Computed values

CdGeBr4Cl2, sheet by SevenNet-0 (machine-learned potential) (remark: doubtful: the cell and its end members may not have kept one structure) => mixing energy relative to isostructural CdGeBr6 and CdGeCl6 sheets 3.628 meV per atom